Na<sub>3</sub>Li(NO<sub>3</sub>)<sub>4</sub> (R32, no. 155) by r²SCAN shifted to the HSE06 gap => refractive index at 589 nm (across c) 1.69, refractive index at 589 nm (along c) 1.36
ZrOTe (P4/nmm, no. 129) by r²SCAN+rVV10 shifted to the HSE06 gap => refractive index at 589 nm (across c) 4.27, refractive index at 589 nm (along c) 3.38
Rb<sub>3</sub>PbIn<sub>3</sub>O<sub>8</sub> (R-3m, no. 166) by r²SCAN shifted to the HSE06 gap => refractive index at 589 nm (across c) 1.99, refractive index at 589 nm (along c) 1.88
KLiCu<sub>2</sub>Se<sub>2</sub> (P-3m1, no. 164) by r²SCAN shifted to the HSE06 gap => refractive index at 589 nm (across c) 3.06, refractive index at 589 nm (along c) 2.45
Na<sub>3</sub>La<sub>2</sub>CeTe<sub>6</sub> (C2/m, no. 12) by r²SCAN+rVV10 shifted to the HSE06 gap => refractive index at 589 nm (perpendicular to the ab plane) 2.47, refractive index at 589 nm (at 31° from a) 2.63, refractive index at 589 nm (at 31° from b) 2.63
Cs<sub>2</sub>LiH<sub>3</sub> (Cmcm, no. 63) by r²SCAN shifted to the HSE06 gap => refractive index at 589 nm (along a) 1.76, refractive index at 589 nm (along b) 1.74, refractive index at 589 nm (along c) 1.75
C7H5N3O6 (P-1) by r²SCAN+rVV10 shifted to the HSE06 gap => refractive index at 589 nm (at 20° from b) 1.68, refractive index at 589 nm (at 23° from a) 1.97, refractive index at 589 nm (at 51° from c) 2.05
Ag<sub>6</sub>ClF<sub>5</sub> (C2/m, no. 12) by r²SCAN shifted to the HSE06 gap => refractive index at 589 nm (at 46° from c) 2.09, refractive index at 589 nm (at 23° from a) 2.10, refractive index at 589 nm (along b) 2.12
P<sub>4</sub>N<sub>4</sub>Br<sub>8</sub> (P4<sub>2</sub>/n, no. 86) by r²SCAN+rVV10 shifted to the HSE06 gap => refractive index at 589 nm (across c) 1.90, refractive index at 589 nm (along c) 2.01 [observed: P4N4Br8 (Pnma): refractive index 1.812 (single crystal, greatest principal value), refractive index 1.742 (single crystal, middle principal value)]
C15H18BrNO4S (P21) by r²SCAN+rVV10 shifted to the HSE06 gap => refractive index at 589 nm (at 19° from a) 1.65, refractive index at 589 nm (along b) 1.75, refractive index at 589 nm (at 33° from c) 1.77
MgCdZn<sub>2</sub>S<sub>4</sub> (I-42m, no. 121) by r²SCAN shifted to the HSE06 gap => refractive index at 589 nm (across c) 2.30, refractive index at 589 nm (along c) 2.29
C<sub>3</sub>H<sub>12</sub>N<sub>12</sub>O<sub>2</sub> (P-1, no. 2) by r²SCAN+rVV10 shifted to the HSE06 gap => refractive index at 589 nm (at 29° from a) 1.60, refractive index at 589 nm (at 37° from b) 1.72, refractive index at 589 nm (at 53° from c) 1.92
Cs<sub>2</sub>SiCl<sub>5</sub>F (I4mm, no. 107) by r²SCAN+rVV10 shifted to the HSE06 gap => refractive index at 589 nm (across c) 1.69, refractive index at 589 nm (along c) 1.67
BaAgF<sub>4</sub> (I4/mcm, no. 140) by r²SCAN shifted to the HSE06 gap => refractive index at 589 nm (across c) 1.60, refractive index at 589 nm (along c) 1.68
VF3 (C2/c) by r²SCAN+U shifted to the HSE06 gap => refractive index at 589 nm (nearly perpendicular to the bc plane) 1.66, refractive index at 589 nm (along b) 1.68, refractive index at 589 nm (at 7° from c) 1.72 [observed: VF3 (R-3c): refractive index 1.536 (at 589 nm, in the basal plane)]
CsNaGa2H8 (R-3) by r²SCAN shifted to the HSE06 gap => refractive index at 589 nm (across c) 1.65, refractive index at 589 nm (along c) 1.64
K<sub>2</sub>ICl (R-3m, no. 166) by r²SCAN shifted to the HSE06 gap+SOC => refractive index at 589 nm (across c) 1.68, refractive index at 589 nm (along c) 1.69
K4Ru2OBr10 (I4/mmm) by r²SCAN+rVV10 shifted to the HSE06 gap => refractive index at 589 nm (across c) 2.23, refractive index at 589 nm (along c) 6.48
Li<sub>3</sub>AuO<sub>3</sub> (P4<sub>2</sub>/mnm, no. 136) by r²SCAN shifted to the HSE06 gap => refractive index at 589 nm (across c) 2.27, refractive index at 589 nm (along c) 1.80
C<sub>12</sub>H<sub>10</sub>Cl<sub>2</sub>N<sub>2</sub> (P2<sub>1</sub>/c, no. 14) by r²SCAN+rVV10 shifted to the HSE06 gap => refractive index at 589 nm (along b) 1.73, refractive index at 589 nm (at 15° from c) 1.89, refractive index at 589 nm (at 12° from a) 2.09
C<sub>12</sub>H<sub>18</sub>Fe<sub>3</sub>N<sub>4</sub>O<sub>18</sub> (P-1, no. 2) by r²SCAN+U+rVV10 shifted to the HSE06 gap => refractive index at 589 nm (at 14° from c) 1.24, refractive index at 589 nm (at 16° from a) 1.55, refractive index at 589 nm (at 43° from b) 1.90
NpPuO<sub>4</sub> (R-3m, no. 166) by r²SCAN shifted to the HSE06 gap => refractive index at 589 nm (across c) 2.60, refractive index at 589 nm (along c) 2.36
CmZnSbO (P4/nmm) by r²SCAN shifted to the HSE06 gap => refractive index at 589 nm (across c) 3.97, refractive index at 589 nm (along c) 3.93
RbInHfF<sub>6</sub> (P-31c, no. 163) by r²SCAN shifted to the HSE06 gap => refractive index at 589 nm (across c) 1.64, refractive index at 589 nm (along c) 1.88
C<sub>10</sub>H<sub>6</sub>N<sub>6</sub>O<sub>3</sub> (P-1, no. 2) by r²SCAN+rVV10 shifted to the HSE06 gap => refractive index at 589 nm (at 50° from b) 1.58, refractive index at 589 nm (at 27° from a) 1.91, refractive index at 589 nm (at 40° from b) 2.27
TiP<sub>2</sub>O<sub>7</sub> (P2<sub>1</sub>/c, no. 14) by r²SCAN shifted to the HSE06 gap => refractive index at 589 nm (along b) 1.80, refractive index at 589 nm (nearly perpendicular to the ab plane) 1.80, refractive index at 589 nm (at 5° from a) 1.85
BaLaGaO<sub>4</sub> (P2<sub>1</sub>2<sub>1</sub>2<sub>1</sub>, no. 19) by r²SCAN shifted to the HSE06 gap => refractive index at 589 nm (along a) 1.97, refractive index at 589 nm (along b) 2.00, refractive index at 589 nm (along c) 1.99
monoclinic Li3US4 (P2/c) by r²SCAN shifted to the HSE06 gap => refractive index at 589 nm (at 5° from a) 2.51, refractive index at 589 nm (along b) 2.64, refractive index at 589 nm (nearly perpendicular to the ab plane) 2.68
Sr<sub>2</sub>ZnSb<sub>2</sub> (Cmc2<sub>1</sub>, no. 36) by r²SCAN+rVV10 shifted to the HSE06 gap => refractive index at 589 nm (along a) 4.06, refractive index at 589 nm (along b) 3.75, refractive index at 589 nm (along c) 3.85
LiGeTaO<sub>5</sub> (C2/c, no. 15) by r²SCAN shifted to the HSE06 gap => refractive index at 589 nm (perpendicular to the bc plane) 1.85, refractive index at 589 nm (along b) 1.90, refractive index at 589 nm (along c) 1.95
Ca<sub>2</sub>HgBr<sub>6</sub> (C2/m, no. 12) by r²SCAN+rVV10 shifted to the HSE06 gap => refractive index at 589 nm (at 29° from a) 1.97, refractive index at 589 nm (at 41° from c) 2.00, refractive index at 589 nm (along b) 2.01
TbHo<sub>2</sub>TmN<sub>4</sub> (P2/m, no. 10) by r²SCAN shifted to the HSE06 gap => refractive index at 589 nm (at 31° from c) 2.93, refractive index at 589 nm (at 51° from a) 2.94, refractive index at 589 nm (along b) 2.94